First-principles data

HSE06+D3(BJ) run on 4H(a)-TaSe2, S-for-Se substitution (SSe) (site 1 of 4), 1 in every 24 substituted (remark: doubtful: it includes the strain energy of another functional's geometry) finished: substitution energy = -0.5 eV
mBEEF run on CaRhN [P42/mmc], Ga substituting for Rh, 1 in 8 (remark: doubtful: it includes the strain energy of another functional's geometry) finished: substitution energy = 0.6 eV